With RPBE//rev-vdW-DF2, we obtain for the reaction MoO2Cl2* + B* → MoO2Cl* + BCl* on Mo(321) precovered with 16.2 B per nm² (1.11 nm² cell) (remark: the barrier may be far too high, as the path may not begin at the reactant's lowest pose; the surface itself rearranges; the layer rearranges into a higher form than its reference, and a lower one may exist; the search may have missed a lower arrangement of the layer; the clean surface's value is doubtful) an energy of the transition state less that on the clean surface, both relative to the gas of 2.61 eV.
Calculations on an O atom (bonded to 2 In and 1 Ga; 2.65 Å from the defect) at an O vacancy holding one H (charge -1; as H on metal; the missing O was bonded to 2 In and 2 Ga; nearest metals In at 1.6 Å, In at 2.0 Å, Ga at 2.2 Å, Ga at 3.0 Å and Ga at 3.3 Å) in a-InGaO (In:Ga = 2:1) with r2SCAN (remark: such values missed their lab check; a learned potential made the glass; it may ionize in a larger cell; metals trap two of the electrons, and in HSE06 such forms are almost never as stable as charge +1; includes a lasting rearrangement of the glass) yield a quadrupole coupling C_Q of ¹⁷O of 3.04 MHz and a field-gradient asymmetry η of 0.63.
With HSE06, we obtain for substitutional platinum on the magnesium site (Pt_{Mg}) in magnesium oxide (net spin 1 μB at charge +1 and 2 μB at charge 0) (remark: a lower electronic state was found; the carrier changes its orbital on the way; from an extrapolated curve; such barriers missed their lab check, and real ones can be far lower) a classical capture barrier from the configuration-coordinate curves (hole capture at charge 0) of 0.44 eV.
With G0W0@ωB97X-D3(BJ)//ωB97X-D3(BJ), we obtain for gaseous Pt(C2Me2)(CO)2 (name: (2-butyne)dicarbonylplatinum) (remark: not checked against measurements) a binding energy of occupied level 19 (counted from the highest, with levels of like energy grouped) of 35.0 eV.
With B3LYP-D4/C-PCM, we obtain for the second transition state in the aqueous cleavage of the Si-O bond of Si(OH)3-OH by water (helped by F⁻) (3 further explicit waters, etchant at 1 mol/L, associative path; at this point: 2 H transfers) a Si-O distance (bond to the leaving group) of 1.810 Å and a magnitude of the imaginary frequency of 560 cm-1.
Calculations on polar Pca21 HfO2 containing 12.5 Y atoms per 100 cation sites and 3.12 compensating vacancies per 100 O sites (dopants successively filling adjacent cation sheets normal to [001]) (stress-free, Hf28Y4O62 cell, lowest unconstrained path found for polarization reversal in 32 formula units) with r2SCAN+rVV10 (remark: a more distorted form of the stress-free polar phase is lower) yield a volume per cation site (at the transition state) of 33.69 Å³ and a computed band gap (at the transition state) of 4.20 eV.
With LAK on r2SCAN geometries, we obtain for an In atom (bonded to 6 O; 3.37 Å from the defect) at interstitial H (charge -1; as a hydroxyl; nearest metals Zn at 2.3 Å, Zn at 2.4 Å, Ga at 2.7 Å, Zn at 2.9 Å and Ga at 3.0 Å) in amorphous 2:1:3 indium-gallium-zinc oxide (remark: such values missed their lab check, which had only other elements; a learned potential made the glass; it may ionize in a larger cell; metals trap two of the electrons, and in HSE06 such forms are almost never as stable as charge +1) a quadrupole coupling C_Q of ¹¹⁵In of -209 MHz.
Calculations on an O atom (bonded to 2 In and 1 Zn; 2.94 Å from the defect) at an O vacancy (charge 0; the missing O was bonded to 2 In and 1 Ga; nearest metals In at 1.6 Å, Ga at 1.7 Å, In at 2.4 Å, Zn at 3.3 Å and In at 3.6 Å) in amorphous 5:1:6 indium-gallium-zinc oxide with r2SCAN (remark: such values missed their lab check; a learned potential made the glass; it may ionize in a larger cell) yield a quadrupole coupling C_Q of ¹⁷O of 4.17 MHz and a field-gradient asymmetry η of 0.77.
With ωB97M-V/SMD//B3LYP-D4 with 12 explicit outer waters plus a DLPNO-CCSD(T) correction found without them, we obtain for the dissociation of [TeO(HO2)2(OH)3]⁻ into [TeO2(HO2)2(OH)2]²⁻ and H⁺ in water (ligand, in any protonation state: peroxide) (remark: the same calculation in ωB97M-V/SMD missed its lab check; the method's mean absolute error on like measurements is 1.9 log units) a pKa at 25 °C of 9.1.
With PBEsol ΔSCF on r2SCAN+rVV10 geometries, we obtain for a Cl atom (bonded to 3 Ta of the surface; one of 3 alike) of reacted WCl5 (split into ClW (on Ta) and 4 × Cl (on Ta)) on pristine Ta(110) (coverage 0.81 per nm²) (remark: its lab check passed, but had no case like this; other products may be lower) a core-level Cl 2p3/2 binding energy (from the Fermi level, calibrated to one measured line) of 199.65 eV.
Calculations on the aqueous conversion of [Ru(C2H7NO)(OH)(H2O)4]⁺ (octahedral, singlet, ligand bound by 1 amine N, protonated at alcohol O) to [Ru(C2H6NO)(H2O)4]⁺ (octahedral, singlet, ligand bound by 1 alcohol O and 1 amine N) (balanced by liquid water; ligand, in any protonation state: ethanolamine) with LC-ωPBE-D3(BJ)/SMD//B3LYP-D4 with no outer waters (remark: not checked against measurements) yield a standard Gibbs energy change at 25 °C of -9.8 kJ/mol.
With r2SCAN ΔSCF on r2SCAN+rVV10 geometries, we obtain for a C atom (in C6H18N3Ti; bonded to 3 H and N; one of 6 alike) of the adsorbed product of the step Ti(NMe2)4 → Ti(NMe2)3* + NMe2* on bare Co(0001) (coverage 1.19 per nm²) (remark: not checked against measurements; the product may have lower forms; the hole is probably overscreened in this small cell; a charge-transfer final state, so the main line may lie higher) a core-level C 1s binding-energy shift (relative to C bonded to 3 H and N in gaseous Ti(NMe2)4, a mean over 8 such atoms, after adding the adsorbate-free surface's work function) of 0.25 eV and a final-state (screening) part of the C 1s shift (relative to C bonded to 3 H and N in gaseous Ti(NMe2)4, a mean over 8 such atoms, after adding the adsorbate-free surface's work function) of -1.43 eV.